Simulation summary

[LDA on r2SCAN geometries] GaAs in F-43m, slip by 1/2[1-10] on (111), in the shuffle set, under 3% compressive strain along the plane's normal, counting the work against that constant stress (remark: not checked against measurements): unstable SFE with out-of-plane relaxation only = 1208 mJ/m²
[r2SCAN meta-GGA] Ag in Fm-3m, γ-line for a rigid shift of 1/6[11-2] on the (111) plane, 2% biaxial compressive strain in the plane (remark: not checked against measurements): unstable SFE with out-of-plane relaxation only = 91.3 mJ/m², position of the unstable stacking fault as a fraction of the slip vector (normal relaxation only) = 0.52, peak restoring shear stress from the GSFE curve, normal-only relaxation = 1.68 GPa, generalised stacking fault energy at complete slip, with relaxation restricted to the normal direction = 16.2 mJ/m²
[r2SCAN meta-GGA] OZn in P6_3mc, γ-line for a rigid shift of 1/3[1-100] on the (0001) plane, glide set, ε_zz = +3% with z normal to the slip plane, energies as enthalpies at the resulting constant σ_zz (remark: not checked against measurements): unstable SFE with out-of-plane relaxation only = 862 mJ/m², position of the unstable stacking fault as a fraction of the slip vector (normal relaxation only) = 0.5, peak restoring shear stress from the GSFE curve, normal-only relaxation = 15.12 GPa, generalised stacking fault energy at complete slip, with relaxation restricted to the normal direction = 55.0 mJ/m²
[LDA on r2SCAN geometries] TiB2 in P6/mmm, slip by 1/3[11-2-3] on (01-11), between atomic planes 1.35 Å apart (remark: not checked against measurements): unstable SFE with out-of-plane relaxation only = 4609 mJ/m²